Simulation summary

Q: What does DFT (PBE) give for monoclinic ordered Ge0.25Si0.75O2 [C2, monoclinic] (remark: doubtful: it includes the strain energy of another functional's geometry)?
A: The formation enthalpy is -2.41 eV/atom.

Task: estimate the PBE+U result for EuSc2O4 [Pnma].
Answer: formation enthalpy -3.73 eV/atom

Q: What does DFT (PBEsol) give for orthorhombic Cu5AuSn2 [Amm2, orthorhombic]?
A: The formation enthalpy is -0.03 eV/atom.

Task: estimate the rSCAN result for trigonal PbCdS2 [P3m1, trigonal].
Answer: formation enthalpy -0.59 eV/atom

Q: What does DFT (PBEsol) give for orthorhombic InLiTe [Pnma, orthorhombic]?
A: The formation enthalpy is -0.56 eV/atom.

Task: estimate the vdW-DF-cx result for Ta2V3C5 [P-6m2] (remark: doubtful: it includes the strain energy of another functional's geometry).
Answer: formation enthalpy -0.22 eV/atom

Task: estimate the DFT (PBE) result for rhombohedral Ni3Cu [R-3m, rhombohedral].
Answer: formation enthalpy 0.01 eV/atom

Q: What does r2SCAN meta-GGA give for trigonal PtSiCSn [P3m1, trigonal] (remark: doubtful: it includes the strain energy of another functional's geometry)?
A: The formation enthalpy is 0.10 eV/atom.

Task: estimate the r2SCAN meta-GGA result for A15 V3Al.
Answer: formation enthalpy -0.16 eV/atom

Q: What does PBE+D3(BJ) give for orthorhombic Na2Te3 [Cmce, orthorhombic]?
A: The formation enthalpy is -0.57 eV/atom.

Task: estimate the DFT (PBEsol) result for orthorhombic ordered CsSnCl1.5Br1.5 [Pmm2, orthorhombic].
Answer: formation enthalpy -1.43 eV/atom

Task: estimate the DFT (PBE) result for tetragonal KTlI2 [P4/mmm, tetragonal].
Answer: formation enthalpy -1.12 eV/atom